bare Ru(0001) surface, tricarbonyl(cycloheptatriene)molybdenum adsorbed, slab cell with a surface area of 1.01 nm² | transition-state theory on r2SCAN+rVV10 (remark: the adsorbed molecule has a nearly broken bond) | Arrhenius parameter E_a of molecular desorption at 250 °C: 5.30 eV | log10 of the attempt frequency for molecular desorption in s⁻¹ at 250 °C: 20.3 | log10 of the rate coefficient for molecular desorption in s⁻¹ at 150 °C: -42.9 | log10 of the rate coefficient for molecular desorption in s⁻¹ at 250 °C: -30.8 | log10 of the rate coefficient for molecular desorption in s⁻¹ at 350 °C: -22.6 | log10 of the rate coefficient for molecular desorption in s⁻¹ at 450 °C: -16.7
wurtzite CoO(0001) with 5.7 bridging OH per nm² (a model of native cobalt oxide), butanethiol adsorbed, slab cell with a surface area of 1.40 nm² | transition-state theory on optB88-vdW//r2SCAN+rVV10 (remark: not checked against measurements; includes a rearrangement of the surface; this method nearly closes the oxide's gap) | Arrhenius parameter E_a of molecular desorption at 250 °C: 1.17 eV | log10 of the rate coefficient for molecular desorption in s⁻¹ at 150 °C: 3.5 | log10 of the rate coefficient for molecular desorption in s⁻¹ at 250 °C: 6.2 | log10 of the rate coefficient for molecular desorption in s⁻¹ at 350 °C: 8.0 | log10 of the rate coefficient for molecular desorption in s⁻¹ at 450 °C: 9.3
OH/NH-covered β-Si3N4(0001), with 6.0 OH nm⁻² and 6.0 NH nm⁻², dicarbonyl(cyclopentadienyl)(ethyl)ruthenium adsorbed, slab cell with a surface area of 1.50 nm² | transition-state theory on HSE06-D3(BJ)//r2SCAN+rVV10 (remark: not checked against measurements; the slab has a lower form) | Arrhenius parameter E_a of molecular desorption at 250 °C: 0.60 eV | log10 of the rate coefficient for molecular desorption in s⁻¹ at 150 °C: 10.4 | log10 of the rate coefficient for molecular desorption in s⁻¹ at 250 °C: 11.8 | log10 of the rate coefficient for molecular desorption in s⁻¹ at 350 °C: 12.7
bare TiN(100), MoO2Cl2 adsorbed on a full inhibitor layer of ethanol (bound by EtOH → C2H5O* + ½ H2; 6.7 per nm²), less one molecule per cell,, 1.78 nm² cell | transition-state theory on rev-vdW-DF2//r2SCAN+rVV10 (remark: not checked against measurements; with estimated vibrations) | Arrhenius parameter E_a of molecular desorption at 400 °C: 3.30 eV | log10 of the rate coefficient for molecular desorption in s⁻¹ at 250 °C: -12.7 | log10 of the rate coefficient for molecular desorption in s⁻¹ at 400 °C: -5.6 | log10 of the rate coefficient for molecular desorption in s⁻¹ at 550 °C: -1.1
amorphous HfO2 surface with an OH density of 6.7 nm⁻², HfI4 adsorbed on a full inhibitor layer of bis(dimethylamino)dimethylsilane (bound by SiMe2(NMe2)2 + H* → SiC4H12N* + C2H7N; 1.7 per nm²), less one molecule per cell,, slab cell with a surface area of 1.19 nm² | transition-state theory on r2SCAN+rVV10 (remark: not checked against measurements; one patch of a glass that a learned potential made; with estimated vibrations) | Arrhenius parameter E_a of molecular desorption at 250 °C: 1.26 eV | log10 of the attempt frequency for molecular desorption in s⁻¹ at 250 °C: 19.2 | log10 of the rate coefficient for molecular desorption in s⁻¹ at 150 °C: 4.2 | log10 of the rate coefficient for molecular desorption in s⁻¹ at 250 °C: 7.1 | log10 of the rate coefficient for molecular desorption in s⁻¹ at 350 °C: 9.0
methylated a-SiO2 (SiOCH model) with 2.8 Si-CH3 and 1.4 OH per nm², 1-hexyne adsorbed, slab cell with a surface area of 1.45 nm² | transition-state theory on ωB97M-V//r2SCAN+rVV10 (remark: not checked against measurements; one patch of a glass that a learned potential made; the slab may have a lower form) | Arrhenius parameter E_a of molecular desorption at 250 °C: 0.71 eV | log10 of the rate coefficient for molecular desorption in s⁻¹ at 150 °C: 8.6 | log10 of the rate coefficient for molecular desorption in s⁻¹ at 250 °C: 10.3 | log10 of the rate coefficient for molecular desorption in s⁻¹ at 350 °C: 11.4 | log10 of the rate coefficient for molecular desorption in s⁻¹ at 450 °C: 12.1
bare Mo(110), MoO2Cl2 adsorbed on a full inhibitor layer of ethanethiol (bound by EtSH → C2H5S* + ½ H2; 5.9 per nm²), less one molecule per cell,, 1.54 nm² cell | transition-state theory on r2SCAN+rVV10 (remark: not checked against measurements; it binds more strongly between the inhibitors; the adsorbed precursor is ionized, so this holds only at about one per cell; with estimated vibrations) | Arrhenius parameter E_a of molecular desorption at 400 °C: 1.10 eV | log10 of the attempt frequency for molecular desorption in s⁻¹ at 400 °C: 16.4 | log10 of the rate coefficient for molecular desorption in s⁻¹ at 250 °C: 5.8 | log10 of the rate coefficient for molecular desorption in s⁻¹ at 400 °C: 8.2 | log10 of the rate coefficient for molecular desorption in s⁻¹ at 550 °C: 9.7
bare Cu(111) surface, (dimethylamino)trimethylsilane adsorbed, slab cell with a surface area of 0.88 nm² | transition-state theory on r2SCAN+rVV10 | Arrhenius parameter E_a of molecular desorption at 250 °C: 0.86 eV | log10 of the attempt frequency for molecular desorption in s⁻¹ at 250 °C: 18.0 | log10 of the rate coefficient for molecular desorption in s⁻¹ at 150 °C: 7.8 | log10 of the rate coefficient for molecular desorption in s⁻¹ at 250 °C: 9.7 | log10 of the rate coefficient for molecular desorption in s⁻¹ at 350 °C: 11.0 | log10 of the rate coefficient for molecular desorption in s⁻¹ at 450 °C: 12.0